Computed values

## InPb, (010) thin film, ≈10-Å-thick layer, film plane {110} in the underlying cubic frame, outermost In exchanged for Sn
PBEsol results
remark: doubtful
DOS within ~0.2 eV of EF: 0.492 states/eV per atom

## (010) MgSi surface [P-1], 5.8 Å thick film
PBEsol results
DOS within ~0.2 eV of EF: 0.309 states/eV per atom

## ordered Hf0.5Zr0.5C [R-3m]
PBE results
DOS within ~0.2 eV of EF: 0.144 states/eV per atom

## VNbC2 [P-6m2]
r2SCAN results
DOS within ~0.2 eV of EF: 0.479 states/eV per atom
Fermi velocity averaged over the Fermi surface: 4.340 10⁵ m/s

## Rh, (110) thin film, around 8 Å in thickness
PBE results
DOS within ~0.2 eV of EF: 1.612 states/eV per atom

## (11-20) Si2CGe surface [R3m], 5.3 Å thick film
PBE results
DOS within ~0.2 eV of EF: 0.466 states/eV per atom

## (110) Al2Ru surface [Fm-3m], 12.2 Å thick film
LDA results
DOS within ~0.2 eV of EF: 0.430 states/eV per atom

## L10 NiPt [P4/mmm], (101) surface, 4.3 Å film
r2SCAN results
DOS within ~0.2 eV of EF: 0.929 states/eV per atom
spin polarisation in the vicinity of the Fermi level: -61.93 %
highest spin magnetic moment among all atomic sites: 1.138 μ_B

## (110) CoNiSi4 surface [I4_1/amd], 7.5 Å thick film
PBEsol results
DOS within ~0.2 eV of EF: 0.417 states/eV per atom

## CrNbC2, (11-20) thin film, approximately 7 Å thick, indexed in the ordered unit cell, with Zr on the outermost Cr sites
PBE results
remark: doubtful
DOS within ~0.2 eV of EF: 0.566 states/eV per atom

## NiCu2Al [F-43m]
PBE results
DOS within ~0.2 eV of EF: 0.394 states/eV per atom
Fermi velocity averaged over the Fermi surface: 8.194 10⁵ m/s

## (110) CoCuAl2 surface [P4/mmm], 10.1 Å thick film
PBEsol results
DOS within ~0.2 eV of EF: 0.487 states/eV per atom
highest spin magnetic moment among all atomic sites: 0.486 μ_B

## (100) AlSb surface [Cmcm], 5.5 Å thick film
LDA results
remark: doubtful
DOS within ~0.2 eV of EF: 0.444 states/eV per atom

## CoNi6 [C2/m]
PBEsol results
DOS within ~0.2 eV of EF: 1.336 states/eV per atom
spin polarisation in the vicinity of the Fermi level: -76.05 %
highest spin magnetic moment among all atomic sites: 1.711 μ_B

## TaNbAsP [Imm2], (100) surface, 6.7 Å film
LDA results
DOS within ~0.2 eV of EF: 0.655 states/eV per atom

## NbC, (0001) film, about 9 Å thick
PBEsol results
DOS within ~0.2 eV of EF: 0.406 states/eV per atom